First-principles data

Sc3AuN (Imma)
functional: r2SCAN meta-GGA
energy of formation: -1.33 eV per atom

Y3Rh2Cu (P4/mmm)
functional: r2SCAN meta-GGA
energy of formation: -0.66 eV per atom

Pb2CdTeO6 (C2/c)
functional: r2SCAN meta-GGA
energy of formation: -1.27 eV per atom

In3Si23 (Pm-3n)
functional: r2SCAN meta-GGA
energy of formation: 0.13 eV per atom